First-principles data

r²SCAN+rVV10 run on EtOH adsorbed on Si(100)-(2×1), with one H on each dimer atom, coverage 0.85 per nm², intact finished: shortest nonbonded O···Si distance between adsorbate O and surface Si = 3.26 Å
r²SCAN+rVV10 run on Mo(CO)6 precursor or reactant on a dried a-SiO2 film surface with strained, exposed Si and 1.4 free OH/nm², coverage 0.69 per nm², intact (remark: one small patch, and a learned potential made the glass; the surface is metastable, as it has a lower form) finished: shortest nonbonded O···Si distance between adsorbate O and surface Si = 3.14 Å